Computed values

ordered Ta0.5Nb0.5Mo5 in C2/m, No. 12 by r²SCAN -> ρ 10.68 g cm⁻³, mean NN distance 2.735 Å, lattice parameter along the a axis 8.978 Å, length of lattice vector b 8.971 Å, length of lattice vector c 5.258 Å, interaxial angle β in the conventional cell 115.1 deg
LaPtAl4Ge2 in R-3m, No. 166 by r²SCAN -> ρ 5.955 g cm⁻³, mean NN distance 2.615 Å, lattice parameter along the a axis 4.198 Å, length of lattice vector c 32.18 Å, ⟨d_NN⟩ (Pt site, 8-fold coordination) 2.535 Å